Formula; Case; Theory; Remark; Result
clean GaN(10-10) slab; "C atom (in C4H10AlO; bonded to 3 H and Al) of reacted AlMe2(OiPr) (split into C4H10AlO (on Ga and N) and CH3 (on Ga)), surface coverage 1.01 nm⁻²"; HSE06 ΔSCF on r²SCAN+rVV10 geometries; "not checked against measurements; other products may be lower"; shift in C 1s binding energy from that of C bonded to 3 H and Al in dimethylaluminum isopropoxide (DMAI) vapor -0.85 eV
the gas-phase dissociative ionization e⁻ + BMe3(NHMe2) → BMe2(NHMe2)⁺ + CH3 + 2 e⁻; -; ωB97M-V//ωB97X-D3(BJ); not checked against measurements; 0 K thermochemical threshold energy 8.30 eV
decomposition of surface-bound SiH4 to surface-bound SiH3 and H on Mo(321) with 6.3 coadsorbed I atoms per nm²; surface cell area 1.11 nm²; r²SCAN+rVV10//rev-vdW-DF2; the same calculation in rev-vdW-DF2 missed its lab check on clean surfaces' barriers; "reverse activation energy relative to the separately adsorbed products 1.33 eV; apparent activation barrier, referenced to the gas-phase reactant -1.24 eV"
bare CoSi2(111), ending in a Si-Co-Si trilayer; ordered monolayer of the thiol C6H6S (R-SH → RS* + ½ H2, R = phenyl); r²SCAN+rVV10 on rev-vdW-DF2 geometries; "not checked against measurements; a small difference, which magnifies errors"; reaction energy per additional molecule as coverage goes from 3.28 to 4.10 nm⁻² (negative if favourable) -1.2 eV